Calculations on Ca₂Zn₂Al (Immm, orthorhombic) with LDA yield a volume of 21.4 Å³/atom.